crystal	symmetry	case	method	resistivity at 300 K [μΩ cm]
LaPtZnAl2	I4mm	on the lattice of SrPtZnAl2	GGA-PBEsol	25